Computed values

Calculations on GeC3Si12 (R3) with PBE yield an enthalpy of formation of 0.34 eV/atom.